Computed values

| crystal | symmetry | functional | result |
|---|---|---|---|
| Zn₅Ag₅Y₂ | Pmmm, no. 47 | DFT (r2SCAN) | resistivity times mean free path along worst axis 14.8 ×10⁻¹⁶ Ω m² |
| Cu₅Si | P6̄2m, no. 189 | DFT (r2SCAN) | resistivity times mean free path along worst axis 9.07 ×10⁻¹⁶ Ω m² |
| Bi₂La₄N | I4/mmm, no. 139 | r²SCAN+rVV10 | resistivity times mean free path along worst axis 39.9 ×10⁻¹⁶ Ω m²; spin polarisation of current 28 % |
| Au₅Ca₂Si₂ | P4/mmm, no. 123 | DFT (r2SCAN) | resistivity times mean free path along worst axis 17.4 ×10⁻¹⁶ Ω m² |
| Ir₂Rh₄Fe₃ | C2/m, no. 12 | DFT (r2SCAN) | resistivity times mean free path along worst axis 30.7 ×10⁻¹⁶ Ω m² |
| LuMn4Al8 | I4/mmm | DFT (r2SCAN) | resistivity times mean free path along worst axis 36.9 ×10⁻¹⁶ Ω m² |
| ordered W₀.₅Mo₀.₅Ni₃ | Pmm2, no. 25 | DFT (r2SCAN) | resistivity times mean free path along worst axis 24.8 ×10⁻¹⁶ Ω m² |
| Co₈FeHf₃ | R3m, no. 160 | DFT (r2SCAN) | resistivity times mean free path along worst axis 19.3 ×10⁻¹⁶ Ω m²; spin polarisation of current 47 % |
| Cu14GaSi | Amm2 | DFT (r2SCAN) | resistivity times mean free path along worst axis 10.7 ×10⁻¹⁶ Ω m² |
| Zn₅Fe | Cm, no. 8 | DFT (r2SCAN) | resistivity times mean free path along worst axis 14.9 ×10⁻¹⁶ Ω m²; spin polarisation of current 72 % |
| Ca3La3Au4 | Amm2 | DFT (r2SCAN) | resistivity times mean free path along worst axis 32.6 ×10⁻¹⁶ Ω m² |
| Hf4Ru3Ir | I4/mmm | DFT (r2SCAN) | resistivity times mean free path along worst axis 21.4 ×10⁻¹⁶ Ω m²; spin polarisation of current 15 % |